Simulation summary

a-In–Ga–Zn–O with cation ratio In:Ga:Zn = 2:2:1, O atom (bonded to 3 In and 1 Ga; 3.87 Å from the defect) at interstitial H (charge -1; as a hydroxyl; nearest metals In at 2.6 Å, Ga at 2.7 Å, In at 2.8 Å, Ga at 2.8 Å and In at 2.8 Å) | DFT-r2SCAN (remark: not checked against measurements; a learned potential made the glass; metals trap two of the electrons, and in HSE06 such forms are almost never as stable as charge +1; includes a lasting rearrangement of the glass; without the cell's charged background, about 0.2 eV higher per unit of positive charge; with the core hole its sign may differ) | initial-state O 1s core-level binding energy shift relative to the O average in the defect-free film 0.09 eV | ΔEB(O 1s, initial state) with respect to the same site in the defect-free cell 0.18 eV
α-cristobalite SiO2(101) with 4.9 single silanols per nm², band of the symmetric Ru-C stretch of CH bonded to two C and Ru (one mode per cell) at the reacting site before the step O-Ru(C5H5)* + H2O → O-Ru(OH)* + CpH (earlier: RuCp2 binds at O-H and loses Cp as CpH), 1.6 nm² cell | r2SCAN+rVV10 (remark: not checked against measurements; less sure, as it couples to atoms that were held) | IIR per cell (E ⊥ surface) 7.7 km/mol
SiO2 on the Si3N4 substrate, Si atom (bonded to 3 N at 1.76 to 2.03 Å; 3.7 Å from the defect's centre; 5.4 Å into the amorphous Si3N4 from the other interface) at an N vacancy (charge -3; 5.8 Å into the amorphous Si3N4 from the interface) in a stack | DFT-HSE06 (remark: one small model of the interface; atoms move off their sites; a lower structure may be missing) | IAO atomic charge of silicon in the electronic ground state 0.58 e
monoclinic (P21/c) ZrO2 with Y on 6.25% of the cation sites and H on 3.12% of the anion sites, stress-free, one quasi-random Zr30Y2O62H2 cell | DFT-HSE06 (remark: not checked against measurements) | calculated energy gap (counting any defect levels) 5.44 eV
β-Si3N4(0001) with 6.0 F and 6.0 NH per nm², band of the Si-F stretch of F bonded to Si (mixed with the antisymmetric Si-N stretch of NH bonded to two Si; motion of the slab's own bonds; 9 modes per cell), 1.5 nm² cell | r2SCAN+rVV10 | average interatomic distance in the bonds that stretch 1.596 Å | Cartesian force constant of the bonded pair projected onto the bond axis 28.2 eV/Å²
RuAl (Pm-3m), vacancy-mediated niobium diffusion, on Al's site, paired with a vacancy of Al | PBEsol on r2SCAN geometries (remark: not checked against measurements; activation energies built on it missed their lab check) | migration energy for three-dimensional diffusion 3.69 eV | energy of the highest solute–vacancy exchange transition state above the lowest-energy solute–vacancy pair 3.69 eV
diamond cubic Si (Fd-3m), Cl on Si's site, charge +2, 1 unpaired electron, no free-carrier scattering, 1e20 defects/cm³ | r2SCAN + T-matrix and Boltzmann transport (remark: this method missed its lab check on dopants that give free carriers; leaves out scattering by the defect's spin or reorientation; rough, as an atom is too loosely held to be harmonic; its structure depends on the supercell's size) | lattice thermal conductivity κL at room temperature for a boundary mean free path of 20 nm 12.6 W/m-K | lattice thermal conductivity κL at room temperature for a boundary mean free path of 100 nm 22.6 W/m-K | lattice thermal conductivity κL at room temperature for a boundary mean free path of 1000 nm 30.9 W/m-K
Mo substitution for Si at the (131) TB of C54 TiSi2, one solute atom per 0.73 nm², with a the shortest axis and c the longest | DFT-PBEsol (remark: not checked against measurements) | free-surface minus interface segregation energy per solute atom (Rice-Wang, negative = embrittling), with the most stable site on either fracture surface 0.14 eV
gaseous CuH(hfac), name: (hexafluoroacetylacetonato)hydridocopper | G0W0@ωB97X-D3(BJ)//ωB97X-D3(BJ) (remark: not checked against measurements) | binding energy of occupied level 7 counted down from the HOMO, degenerate levels counted once 12.6 eV | binding energy of occupied level 8 counted down from the HOMO, degenerate levels counted once 12.8 eV | binding energy of occupied level 9 counted down from the HOMO, degenerate levels counted once 12.9 eV | binding energy of occupied level 10 counted down from the HOMO, degenerate levels counted once 13.2 eV | binding energy of occupied level 11 counted down from the HOMO, degenerate levels counted once 13.4 eV | binding energy of occupied level 12 counted down from the HOMO, degenerate levels counted once 13.9 eV
CaNiIn4 (Cmcm), (111) top surface, current in that plane and perpendicular to [10-1], single crystal with fully diffuse surfaces | r2SCAN + a Boltzmann size-effect model (remark: not checked against measurements; its bulk resistivity comes from a calculation that missed its lab check) | thin-film resistivity at 295 K and 5 nm thickness 41.4 μΩ-cm | thin-film resistivity at 295 K and 10 nm thickness 31.4 μΩ-cm | thin-film resistivity at 295 K and 20 nm thickness 25.9 μΩ-cm
hydroxylated monoclinic HfO2(-111), with 2.3 terminal OH and 2.3 bridging OH per nm², reaction O-Ta(NtBu)(NEt2)2* + H2O → O-Ta(NtBu)(NEt2)(OH)* + HNEt2 (co-reactant's ligand exchange; following O-H* + Ta(NtBu)(NEt2)3 → O-Ta(NtBu)(NEt2)2* + HNEt2; the grafted Ta is bonded to two O of the surface), 1.31 nm² cell | r2SCAN+rVV10 | net Bader charge of the reacting Hf atom at the saddle point 2.73 e | net Bader charge of the reacting Ta atom at the saddle point 2.68 e | net Bader charge of the reacting N atom at the saddle point -1.25 e | net Bader charge of the reacting O atom at the saddle point -1.26 e | net Bader charge of the reacting H atom at the saddle point 0.58 e
2L GaTe with parallel GaSe-type layers, sliding AbbA BccB → AbbA CaaC, sites lettered from the bottom, anions in capitals | optB86b-vdW (remark: not checked against measurements; sensitive to the choice of valence shells) | binding energy between the layers 18.31 meV/Å^2 | barrier height along the sliding path 20.43 meV per unit cell | area-normalized sliding barrier 1.415 meV/Å^2 | maximum lateral force per unit area during interlayer sliding 302 MPa
reaction SiHCl3* → SiCl3* + H* on Ru/Si-terminated CsCl-type RuSi(110) with 16.5 Ru per nm² preadsorbed, 0.97 nm² cell | rev-vdW-DF2 (remark: the program warned about an electronic state; the saddle is mainly another motion than the bond's breaking) | Si-H bond length in the transition state (breaking bond) 1.48 Å | rigid-slab imaginary frequency at the first-order saddle point, given as a positive number 28 cm-1 | Bader charge on the adsorbate in the transition state (net) -0.01 e | ZPVE correction to the forward barrier height -0.01 eV
amorphous Ga-Zn-O with Ga:Zn = 1:1, Zn atom (bonded to 4 O at 1.90 to 2.18 Å), defect-free, quenched sample 4 | LAK on r2SCAN geometries (remark: such values missed their lab check; a learned potential made the glass) | C_Q(⁶⁷Zn) -33.6 MHz
the aqueous cleavage of the Si-Ge bond of Si(GeH3)(OH)2-GeH3 (a cluster model of SiGe) by HF, 4 further explicit waters, etchant at 1 mol/L, associative path | r2SCAN-D4/SMD//B3LYP-D4 (remark: this method missed its lab check; in ωB97M-V/SMD it lies below a neighboring minimum, so is no barrier from that side) | relative Gibbs energy of the third transition state (hydrogen transfer, 25 °C, separated reactants = 0) 19.6 kJ mol⁻¹
a-In–Ga–Zn–O with cation ratio In:Ga:Zn = 5:1:6, In atom (bonded to 6 O at 2.07 to 2.34 Å), defect-free, quenched sample 7 | r2SCAN with semicore states (remark: such values missed their lab check, which had only other elements; a learned potential made the glass) | indium-115 quadrupolar coupling C_Q 212 MHz
monolayer boron phosphide on a polar monolayer of CuInP2Se6, 2×2 on 1×1 cells, the polar layer strained to fit, the polar layer's dipole towards boron phosphide, which lies on its side with the Cu | optB86b-vdW (remark: not checked against measurements) | valence band offset (boron phosphide's edge minus the polar layer's) 0.122 eV | valence band edge of boron phosphide relative to the vacuum below the polar layer -5.726 eV | conduction band offset (boron phosphide's edge minus the polar layer's) 0.025 eV | conduction band edge of boron phosphide relative to the vacuum below the polar layer -4.861 eV
a-In–Ga–Zn–O with cation ratio In:Ga:Zn = 1:4:1, H atom (neighbours Ga at 1.52 Å (which has 3 O), In at 2.10 Å (4 O); nearest O at 2.52 and 2.52 Å) at an O vacancy holding one H (charge -1; as H on metal; the missing O was bonded to 1 In and 2 Ga; nearest metals In at 1.7 Å, Ga at 1.9 Å, Ga at 1.9 Å, Ga at 3.2 Å and Ga at 3.6 Å) | HSE06 on r2SCAN geometries (remark: such values missed their lab check, which had only other elements; a learned potential made the glass; metals trap two of the electrons, and in HSE06 such forms are almost never as stable as charge +1) | C_Q (e²qQ/h) of ²H 0.098 MHz | EFG asymmetry parameter η 0.13
theta-Al2O3 (C2/m), N on O's site, on the O site with 3 Al neighbours at a mean 1.83 Å, net spin 1 μB at charge +2 and 0 μB at charge +1, in a metastable form at charge +1 | DD-r2SCAN | generalized coordinate change ΔQ, charge states +2/+1 2.78 amu^½ Å | largest shift in atomic position between the relaxed +2 and +1 charge states 0.40 Å
inward diffusion of H at the Mo/Si-terminated tetragonal MoSi2(110) surface, the most weakly bound atom of an adsorbed layer of 9.3 H atoms/nm² (5 per cell), with the others left on the surface, from its most stable site up to 2.15 Å deep to that 2.15 to 4.3 Å deep | r2SCAN+rVV10 on rescaled rev-vdW-DF2 geometries (remark: not checked against measurements) | overall classical barrier height (ZPE excluded) 0.61 eV
S on O's site near the interface of amorphous HfO2 on monolayer MoS2, 1.4 Å into the amorphous HfO2 from interface 2, at a site bonded to 3 Hf | TASK (remark: one site in one model; one charge is only metastable; the glass itself may hold the carrier; includes a wider rearrangement of the stack; not converged with the cell's size; an unsure charge correction; its depth differs with its charge; the same calculation in HSE06 missed its lab check) | ε(+6/+4) − E_VBM (monolayer MoS2) -0.19 eV | ε(+5/+4) − E_VBM (monolayer MoS2) -0.67 eV
wurtzite AlN, osmium atom occupying an aluminum lattice site, charge 0, spin 1/2, about Cs symmetry, nucleus: Al with 4 N at 1.85 to 1.89 Å, 3.26 Å from the atom with the most spin, mean of 2 alike | DFT-HSE06 (remark: the isotropic part lacks core polarization) | isotropic hyperfine parameter a for ²⁷Al 31.3 MHz | ²⁷Al anisotropic hyperfine constant b (A∥ = a + 2b) 2.15 MHz
Al (Fm-3m), migration of the helium interstitial | DFT-r2SCAN (remark: not checked against measurements) | activation barrier for 3D migration neglecting zero-point vibrational energy 0.14 eV | migration energy for three-dimensional diffusion including zero-point energy 0.10 eV
P on In's site near the interface of Al2O3 on In-terminated InP(001), 3.0 Å into the InP from interface 1, the upper cation-terminated (001) face of InP against Al2O3, at a site bonded to 4 P | HISS (remark: one site in one model; shallow levels aren't counted; includes a wider rearrangement of the stack) | stable charge state at the VBM of InP 2 e | equilibrium charge state with EF at the conduction band edge of InP 0.00 e